Calculated properties

According to r2SCAN with HSE06 band edges, a film of TiIr on AlGaN2(0001) (remark: this method failed its lab check) has an n-type Schottky barrier of 1.65 eV and a p-type Schottky barrier of 2.53 eV.
At the r2SCAN+rVV10 with HSE06 band edges level, LaSe(100) on Li3As(10-11) (remark: this method failed a lab check: a barrier's change between two metals on one substrate) shows an n-type Schottky barrier of -0.34 eV and a p-type Schottky barrier of 1.42 eV.
According to r2SCAN with HSE06 band edges, a film of Ti3Ir on O-terminated diamond(111) (remark: this method failed its lab check) has an n-type Schottky barrier of 3.28 eV and a p-type Schottky barrier of 2.01 eV.
At the r2SCAN+rVV10 with HSE06 band edges level, V(110) on AlF3(10−10) (rhombohedral trifluoride structure) (remark: the interface didn't stay intact) shows an n-type Schottky barrier of 3.18 eV.
At the r2SCAN+rVV10 with HSE06 band edges level, Nb3Si2(110) on GaP(110) (remark: this method failed a lab check: a barrier's change between two metals on one substrate) shows an n-type Schottky barrier of 1.22 eV and a p-type Schottky barrier of 0.99 eV.
At the r2SCAN with HSE06 band edges level, a film of YPb2 on Si(100) (remark: this method failed its lab check) shows an n-type Schottky barrier of 0.21 eV and a p-type Schottky barrier of 0.91 eV.
According to r2SCAN+rVV10 with HSE06 band edges, Ni3S2(10-11) on CaSe(100) (remark: this method failed a lab check: a barrier's change between two metals on one substrate) has an n-type Schottky barrier of 1.29 eV and a p-type Schottky barrier of 1.55 eV.
According to r2SCAN with HSE06 band edges, a film of Mo on Ge(100) has an n-type Schottky barrier of 0.56 eV and a p-type Schottky barrier of 0.09 eV.
At the r2SCAN+rVV10 with HSE06 band edges level, Fm-3m Rh2P(111) on P2/c LuTaO4(010) (remark: this method failed a lab check: a barrier's change between two metals on one substrate) shows an n-type Schottky barrier of 1.10 eV and a p-type Schottky barrier of 4.61 eV.
At the r2SCAN with HSE06 band edges level, a film of Cu2As on β-Ga2O3(100) (remark: this method failed its lab check) shows an n-type Schottky barrier of 0.97 eV and a p-type Schottky barrier of 3.22 eV.
According to r2SCAN with HSE06 band edges, a film of Be on Cd2SeTe(001) (remark: this method failed a lab check: a barrier's change between two contacts on one III–V crystal; this method failed a lab check: a barrier's change between two nitrides or other such compounds on Si or Ge) has an n-type Schottky barrier of -0.05 eV and a p-type Schottky barrier of 1.14 eV.
According to r2SCAN with HSE06 band edges, a film of Ta on InAlP2(001) (remark: this method failed a lab check: a barrier's change between two contacts on one III–V crystal; this method failed a lab check: a barrier's change between two nitrides or other such compounds on Si or Ge) has an n-type Schottky barrier of 1.03 eV and a p-type Schottky barrier of 1.20 eV.